Computed values

When MnHg₃ [P4/mmm] is calculated with vdW-DF2, the electronic density of states near the Fermi level (within about 0.4 eV) is 0.518 states/eV per atom and the largest on-site spin moment is 4.240 μB.
When SnSi₃ [P3m1] (pressurized to 6 GPa) is calculated with r2SCAN, the electronic density of states near the Fermi level (within about 0.4 eV) is 0.142 states/eV per atom.
We ran PBEsol on Re₂PtGa [Pmmm] (in the Mn₂PtGa lattice) and found that its electronic density of states near the Fermi level (within about 0.4 eV) is 0.871 states/eV per atom.
We ran PBEsol on B₆N₃AsP₂ [Cm] (+3% (001) biaxial strain) and found that its electronic density of states near the Fermi level (within about 0.4 eV) is 0.037 states/eV per atom, its elastic strain energy is 27.53 meV per atom and its mean in-plane normal stress in the tension-positive convention is 15.58 GPa.
When Co₄GeSi₃ [P2₁] (pressurized to 10 GPa) is calculated with LDA, the electronic density of states near the Fermi level (within about 0.4 eV) is 0.361 states/eV per atom.
When La₂Ag₃Ni₃Al₄ [Amm2] is calculated with PBEsol, the electronic density of states near the Fermi level (within about 0.4 eV) is 0.662 states/eV per atom.
We ran PBEsol on Sn₅Si₆ [C2/c] (pressurized to 2 GPa) and found that its electronic density of states near the Fermi level (within about 0.4 eV) is 0.455 states/eV per atom.
We ran LDA on Ge₂Si₄C [Cm] (-1% (010) biaxial strain) and found that its electronic density of states near the Fermi level (within about 0.4 eV) is 0.070 states/eV per atom, its elastic strain energy is 2.628 meV per atom and its mean in-plane normal stress in the tension-positive convention is -2.512 GPa.